Al1 C4 Si1 Ti6 (P-6m2)
functional: DFT (PBE)
unit-cell edge length a: 3.076 Å
lattice constant c: 18.17 Å
mass density: 4.352 g cm⁻³
nearest-neighbor distance averaged over all atoms: 2.220 Å
expt.: Ti3Si0.5Al0.5C2 (alloy, P63/mmc): density 4.35 g/cm³ (polycrystal, 298 K)

DyFePd (Pnma)
functional: DFT (PBE)
unit-cell edge length a: 7.020 Å
cell parameter along the b axis: 4.295 Å
lattice constant c: 7.605 Å

Na1 Pb3 (P4/mmm), biaxial ε∥ = -0.75%, (110) plane
functional: DFT (r2SCAN)
unit-cell edge length a: 4.843 Å
lattice constant c: 4.969 Å
mass density: 9.187 g cm⁻³
nearest-neighbor distance averaged over all atoms: 3.391 Å
smallest first-neighbour distance of sodium: 3.391 Å
distance from Na to its farthest first-shell neighbor: 3.469 Å

Au2 Co1 Cu3 (P2/m), biaxial ε∥ = +1%, (001) plane
functional: DFT (PBE)
unit-cell edge length a: 4.658 Å
cell parameter along the b axis: 2.753 Å
lattice constant c: 6.693 Å
mass density: 12.63 g cm⁻³
nearest-neighbor distance averaged over all atoms: 2.616 Å
smallest first-neighbour distance of copper: 2.577 Å